Calculations on an isolated pair of neutral Mg and Re atoms (lowest electronic state found, head-on collision, by centre-of-mass energy) with scalar-relativistic Hartree-Fock (remark: not checked against measurements; lacks spin-orbit coupling, which matters here) yield an apsis of the collision at 1 eV of 2.575 Å, an apsis of the collision at 3 eV of 2.113 Å, an apsis of the collision at 10 eV of 1.684 Å, an apsis of the collision at 30 eV of 1.340 Å and an apsis of the collision at 100 eV of 1.032 Å. Calculations on a freestanding (111)-oriented HfO2 thin film 8 cation layers thick, cut from the ferroelectric orthorhombic Pca2_1 phase (polar axis ∥ c, adsorbate-free) with r²SCAN+rVV10 (remark: not checked against measurements) yield an average net cation charge from Bader analysis in cation layer 1, counted from the face with positive bound charge of 2.63 e, an average net cation charge from Bader analysis in cation layer 2, counted from the face with positive bound charge of 2.66 e, an average net cation charge from Bader analysis in cation layer 3, counted from the face with positive bound charge of 2.66 e, an average net cation charge from Bader analysis in cation layer 4, counted from the face with positive bound charge of 2.66 e, an average net cation charge from Bader analysis in cation layer 5, counted from the face with positive bound charge of 2.66 e and an average net cation charge from Bader analysis in cation layer 6, counted from the face with positive bound charge of 2.66 e.